DFT results

Sb4Se3 in R-3m was studied in PET-OMAD-S (machine-learned potential), where its lowest zone-centre optic mode frequency (negative when imaginary) equals 31.61 cm⁻¹.
Within PET-OMat-S (machine-learned potential), NaGeBiTe3 in P3m1 is found to have a lowest zone-centre optic mode frequency (negative when imaginary) of 39.59 cm⁻¹.
half-Heusler MgCuSb in F-43m (-1.5% biaxial strain in the (001) plane) was studied in PET-OMat-S (machine-learned potential), where its lowest zone-centre optic mode frequency (negative when imaginary) equals 154.0 cm⁻¹.
Within PET-MAD-S 1.6 (machine-learned potential), CuInSeS in P-4 is found to have a lowest zone-centre optic mode frequency (negative when imaginary) of 46.43 cm⁻¹.
Within PET-MAD-S 1.6 (machine-learned potential), ordered Mg0.25Cd0.75Se0.5Te0.5 in Cmm2 is found to have a lowest zone-centre optic mode frequency (negative when imaginary) of 38.03 cm⁻¹.
Pd2AuIn4 in C2/m was studied in SevenNet-l3i5 (machine-learned potential), where its lowest zone-centre optic mode frequency (negative when imaginary) equals 45.78 cm⁻¹.
Within Tersoff (force field), beryllia in P4_2/mnm (+1% (001) biaxial strain) is found to have a lowest zone-centre optic mode frequency (negative when imaginary) of 218.8 cm⁻¹.
Pb3GeO5 in P-43m was studied in PBEsol, where its lowest zone-centre optic mode frequency (negative when imaginary) equals -146.3 cm⁻¹, its mean high-frequency relative permittivity equals 6.835, its directionally averaged long-wavelength refractive index equals 2.615 and its Δn (n_e − n_o) equals 0.000.
V4Si2CN in P-3m1 was studied in MACE-MPA-0 (machine-learned potential), where its lowest zone-centre optic mode frequency (negative when imaginary) equals 94.53 cm⁻¹.
Within PET-MAD-S 1.6+D3(BJ) (machine-learned potential), C7H7NO3S in P-1 is found to have a lowest zone-centre optic mode frequency (negative when imaginary) of 42.51 cm⁻¹.
CsNa2As in R3m was studied in MACE-MPA-0 (machine-learned potential), where its lowest zone-centre optic mode frequency (negative when imaginary) equals 37.96 cm⁻¹.
Within PET-MAD-S 1.6+D3(BJ) (machine-learned potential), Ag2AlGaS4 in I-4 is found to have a lowest zone-centre optic mode frequency (negative when imaginary) of 39.21 cm⁻¹.
Within SevenNet-0 (machine-learned potential), Pt2AgCu2In in P3m1 is found to have a lowest zone-centre optic mode frequency (negative when imaginary) of 45.05 cm⁻¹.
Within SevenNet-l3i5 (machine-learned potential), ZnCu3O4 in Pm-3n is found to have a lowest zone-centre optic mode frequency (negative when imaginary) of -276.6 cm⁻¹.
CO2 in R-3c was studied in PET-OMAD-S+D3(BJ) (machine-learned potential), where its lowest zone-centre optic mode frequency (negative when imaginary) equals 10.62 cm⁻¹.
Within optB88-vdW, CsZnP in P-6m2 is found to have a lowest zone-centre optic mode frequency (negative when imaginary) of 77.42 cm⁻¹.
UCdO4 in Cmmm (+2.4% uniaxial strain along [001], other dimensions held) was studied in PBEsol, where its lowest zone-centre optic mode frequency (negative when imaginary) equals 100.5 cm⁻¹, its mean high-frequency relative permittivity equals 5.445 and its directionally averaged long-wavelength refractive index equals 2.333.
ordered Ba0.5Ca0.5TiO3 in Pmm2 was studied in r2SCAN, where its lowest zone-centre optic mode frequency (negative when imaginary) equals -51.63 cm⁻¹.
Within SevenNet-0 (machine-learned potential), Nd2MnO4 in I4/mmm is found to have a lowest zone-centre optic mode frequency (negative when imaginary) of 90.63 cm⁻¹.
Within HSE06, Cs2CaCu2S4 in C2/m is found to have a lowest zone-centre optic mode frequency (negative when imaginary) of 46.59 cm⁻¹.
Within MACE-MPA-0 (machine-learned potential), FeRh4ZnPb2 in P4/mmm is found to have a lowest zone-centre optic mode frequency (negative when imaginary) of 72.24 cm⁻¹.
ReO3 in P6/mmm (on the lattice of WO3) was studied in r2SCAN, where its lowest zone-centre optic mode frequency (negative when imaginary) equals 68.54 cm⁻¹.
molybdenum phosphide in P6_3/mmc (+1% (0001) biaxial strain) was studied in r2SCAN, where its lowest zone-centre optic mode frequency (negative when imaginary) equals 166.0 cm⁻¹.
Within PET-OMAD-S (machine-learned potential), LaPdPb in P-6m2 is found to have a lowest zone-centre optic mode frequency (negative when imaginary) of 51.69 cm⁻¹.